{"formula": "InGaAl2O6", "sg": "R3", "xc": "HSE06@PBE", "computed band gap [eV]": 4.90}